## methylated amorphous SiO2 (a model of SiOCH), with 2.8 Si-CH3 and 1.4 OH per nm², reaction OH* + MeSO3H → O3SMe* + H2O (MeSO3H = methanesulfonic acid), 1.45 nm² cell, gas at 10 Pa
transition-state theory on r²SCAN+rVV10 results
remark: not checked against measurements; one patch of a glass that a learned potential made; the slab may have a lower form
EA (Arrhenius) for volatile product desorption at 250 °C: 0.28 eV
log10 of the pre-exponential of the product desorption step in s⁻¹ at 250 °C: 14.2
log10 of the desorption rate constant of the gaseous product in s⁻¹ at 250 °C: 11.6